Calculated properties

orthorhombic CdAg<sub>7</sub> (Fmmm, orthorhombic)
functional: DFT (PBEsol)
Debye temperature from elastic constants: 230.6 K